Computed values

## NaCaMnBr$_5$ in C2/c, monoclinic
r²SCAN+U+rVV10 results
energy separation to the next valence band of the same spin: 0.00 eV

## C35H24Cu2N2O14 in P-1
r²SCAN+rVV10 results
energy separation to the next valence band of the same spin: 0.56 eV

## BeMnSi$_2$O$_6$ in C2/c, monoclinic
r²SCAN+U results
energy separation to the next valence band of the same spin: 0.00 eV

## AgCuF$_3$ in P2$_1$/c, monoclinic
r2SCAN results
energy separation to the next valence band of the same spin: 0.00 eV